DFT results

calcium orthogermanate (space group Cmc21) by r2SCAN0 -> calculated band gap 6.46 eV
zincblende indium phosphide (space group F-43m) by r2SCAN meta-GGA -> r2SCAN λep at a hole doping of 0.05 h⁺/atom 0.173, r2SCAN logarithmically averaged phonon energy ħω_log at a doping of 0.05 holes per atom 15.6 meV, r2SCAN superconducting transition temperature from anisotropic theory with 0.05 holes per atom 0.0 K, superconducting critical temperature Tc at a hole concentration of 0.05 per atom in r2SCAN 0.0 K
Mg3CaSi4O12 (space group C2) by r2SCAN meta-GGA -> volume per atom 10.8 Å3/atom
Fe2NiB (space group Pnma), (011) surface by r2SCAN meta-GGA -> surface energy 2.43 J m-2